First-principles data

Sn(100) grown on tetragonal GeO2(110); r2SCAN+rVV10 (remark: this method failed a lab check: work of separation); work of separation W_sep 1.03 J/m2
Ba4As2O(001) grown on Si2CN4(100); r2SCAN+rVV10; work of separation W_sep 0.80 J/m2; shortest film–substrate distance 2.42 Å; potential step due to the interface dipole -1.67 eV
Imma Zn2SnO4(001) [spinel (100)] on Fm-3m SrS(100); r2SCAN+rVV10; work of separation W_sep 1.40 J/m2; shortest film–substrate distance 2.27 Å; potential step due to the interface dipole 0.58 eV
Pt(100) grown on Bi12SiO20(110); r2SCAN+rVV10 (remark: this method failed a lab check: work of separation); work of separation W_sep 1.48 J/m2
Sm(0001) grown on BaSiN2(010); r2SCAN+rVV10 (remark: this method failed a lab check: work of separation); work of separation W_sep 0.71 J/m2
Sr3P2O8(0001) grown on rhombohedral Al2O3(0001); r2SCAN+rVV10; work of separation W_sep 1.88 J/m2; shortest film–substrate distance 1.83 Å; potential step due to the interface dipole -1.82 eV
Fe(111) grown on trigonal La2O3(0001); r2SCAN+rVV10 (remark: this method failed a lab check: work of separation); work of separation W_sep 2.14 J/m2
Fe3Al2Si3(001) grown on KSmS2(0001); r2SCAN+rVV10; work of separation W_sep 0.56 J/m2; shortest film–substrate distance 2.27 Å; potential step due to the interface dipole 4.47 eV